formula  space group  theory  L*  CIE a*  CIE b*  metric chroma C*_ab
La2TaIr3  R-3m  r2SCAN  78  -3  1  3
Sn2SrGe2  #164  r2SCAN  81  -1  -2  3